Simulation summary

Substitutional N neighboring substitutional Sn (N_Si–Sn_Si) in Si (charge -1, Cs but nearly C3v symmetry, local vibrational mode: the highest of 2) was studied in HSE06 at r²SCAN's lattice, where its ω_harm (64-site cell, 1 k-point) equals 692 cm⁻¹.